Formula & Space group & System & Theory & Volume [Å³ per atom] \\
\hline
LaCoH6 & R-3m & -0.5% biaxial strain in the (0001) plane & DFT (LDA) & 8 \\